Calculated properties

ZnO:Bi (P63mc, [Bi] = 1.2×10²¹ cm⁻³, 2.78% of Zn sites), periodic array of neutral dopants, at the undoped r2SCAN lattice, no spin-orbit coupling
functional: TASK on r²SCAN geometries
remark: not checked against measurements
rigid-band EF − E_CBM of the pure host at equal electron concentration: 1.139 eV
rigid-band DOS at EF of the host at the same n-type carrier concentration: 2e+21 per eV per cm³

polar orthorhombic (Pca21) Hf0.25Zr0.75O2 with La on 6.25% of the cation sites and compensating vacancies on 1.56% of the O sites, stress-free, one quasi-random Zr23Hf7La2O63 cell, uniform polarization reversal with the polar and spacer layers swapping roles
functional: GGA-PBEsol
remark: not checked against measurements
switching barrier Eb: 38.0 meV per formula unit
reaction energy of polarization switching, E_final − E_initial, without dopant rearrangement: 24.8 meV per formula unit
c-axis spontaneous polarization, half the polarization change on switching: 46.0 μC cm⁻²

bare AlN(10-10), band of the antisymmetric C-H stretch of CH3 bonded to N (the highest in wavenumber of 3 such; one mode per cell) at the reacting site after the step Hf(NMe2)4 → Hf(NMe2)3* + NMe2*, 0.9 nm² cell
functional: rev-vdW-DF2
remark: the product may have lower forms
mean bond distance of the stretching bonds: 1.100 Å

free-standing (10-10)-cut membrane of corundum-structured Ga2O3 (R-3c) comprising 3 cationic layers, indexed on a 5.0 × 5.0 × 13.4 Å cell, bare
functional: one-shot HSE06 on r²SCAN+rVV10 orbitals and geometries
remark: not checked against measurements; the film left that phase as it relaxed, and what it became depends on the search; the k-mesh can miss a band edge
ionisation energy on the higher-vacuum-level side: 8.80 eV
ionisation energy I measured to the lower of the slab's two vacuum levels: 8.14 eV
EEA on the high-vacuum-level side of the film: 5.11 eV
electron affinity Eea of the termination with the lower vacuum energy: 4.44 eV
theoretical band gap (counting any surface states): 3.69 eV

alpha-Ge, complex formed by a monovacancy and a Ga substitutional, at the measured lattice, charge -2, spin 1/2, about Cs symmetry, nucleus: Ga with 3 Ge at 2.43 Å, part of the defect, 3.73 Å from the atom with the most spin
functional: r²SCAN on HSE06 geometries
remark: probably depends on the cell's size; sensitive to the k-mesh; the isotropic part lacks core polarization; in a test radical the isotropic part was over 25% off the all-electron value
A_iso(⁶⁹Ga): -11.7 MHz
⁶⁹Ga anisotropic hyperfine parameter b (A∥ = a + 2b): 2.42 MHz

gaseous ZrCl4(AsH3), name: (arsine)tetrachlorozirconium
functional: binary-encounter-Bethe (BEB) theory on G0W0 levels//ωB97X-D3(BJ)
remark: not checked against measurements
σ_ion (total, electron impact, 12 eV): 0.332 Å²
σ_ion (total, electron impact, 15 eV): 3.51 Å²
σ_ion (total, electron impact, 20 eV): 9.52 Å²
σ_ion (total, electron impact, 30 eV): 17.0 Å²
σ_ion (total, electron impact, 50 eV): 22.4 Å²
σ_ion (total, electron impact, 70 eV): 23.1 Å²

LiAl [Fd-3m, no. 227], complex formed by a Li-site vacancy and the C interstitial
functional: r²SCAN + defect scattering theory
remark: not checked against measurements; only metastable, as the same atoms are lower as a pair; another form has nearly the same energy
dilute-limit defect resistivity per at.%: 193 μΩ cm per at.%

hydroxyl-covered monoclinic HfO2(-111) with OH densities of 2.3 nm⁻² (terminal) and 2.3 nm⁻² (bridging), Al atom (in C2H6Al; bonded to 2 C, and to 2 O of the surface) of the adsorbed product of the step O-H* + AlMe3 → O-AlMe2* + CH4, coverage 0.76 per nm²
functional: r²SCAN+rVV10
remark: the product may have lower forms
Al-C bond length (min): 1.95 Å
largest bond length d(Al–C): 2.02 Å
minimum Al–O bond distance to the substrate: 1.77 Å
d_max(Al–O) to the surface: 1.85 Å
height above the topmost non-hydrogen atom of the adsorbate-free surface: 0.7 Å

the gas-phase dissociative ionization e⁻ + Co(C2Me2)(CO)2(NO) → Co(C2Me2)(CO)(NO) + CO⁺ + 2 e⁻, C2Me2: 2-butyne
functional: ωB97M-V//ωB97X-D3(BJ)
remark: not checked against measurements; spin-contaminated
thermodynamic threshold energy at 0 K: 14.72 eV

otherwise H-covered Si(001)-2×1, reaction I* + H* → HI(g) (recombinative desorption) at the two atoms of one dimer (Si-I and Ge-H), 2.36 nm² cell
functional: HSE06-D3(BJ)//r²SCAN+rVV10
remark: r2SCAN+rVV10 missed its lab check on barriers; a lower path may exist; no saddle was found
Ea: 2.89 eV

MgZnO2:Mo (space group Pmc2₁) with Mo substituting 6.25% of Zn, [Mo_Zn] = 1.3×10²¹ cm⁻³, ordered alloy, periodic array of neutral dopants, at the undoped r2SCAN lattice, site symmetry 1, no spin-orbit coupling
functional: TASK on r²SCAN geometries
remark: not checked against measurements; another form is close in energy, and other methods may prefer it
theoretical lowest majority-spin in-gap impurity band centre, E − E_VBM: 2.05 eV
theoretical low-energy edge of the first majority-channel impurity band in the forbidden gap, referenced to the valence band edge: 2.05 eV
theoretical upper edge of the lowest impurity band for majority spin in the forbidden gap relative to the valence-band top: 2.05 eV
occupation of the lowest majority-spin impurity-derived band between the VBM and CBM: 100 %
PDOS weight on Mo of the lowest majority-spin in-gap impurity state: 80 %
projection onto Mo's neighbours of the lowest-lying spin-majority in-gap impurity band: 16 %

reaction ScCp2Cl* → ScCpCl* + (Cp)* on Al/Sc-terminated Al3Sc(111) precovered with 10.3 H per nm², 2.03 nm² cell
functional: RPBE//rev-vdW-DF2
remark: any barrier to entering the layer is left out; DFT didn't follow the whole path
TS energy vs. gas-phase reactant: 1.57 eV